Calculated properties

Crystal  Case  Theory  Remark  Lattice thermal conductivity at 300 K (1e17 defects/cm³) [W/(m K)]  Lattice thermal conductivity at 300 K (1e18 defects/cm³) [W/(m K)]  Lattice thermal conductivity at 300 K (1e19 defects/cm³) [W/(m K)]  Lattice thermal conductivity at 300 K (1e20 defects/cm³) [W/(m K)]
4H-CSi  Nb_C defect, polytype 4H, C k-site, charge state +2, 1 unpaired e⁻, Nb relaxed off-site, carrier scattering excluded, direction-averaged  HSE06 (partly with r2SCAN force constants) + T-matrix and Boltzmann transport  the same calculation in r2SCAN missed its lab check on dopants that give free carriers; the defect's scattering is probably a little low; leaves out scattering by the defect's spin or reorientation; from a small supercell, whose images affect the defect strongly  466  431  304  141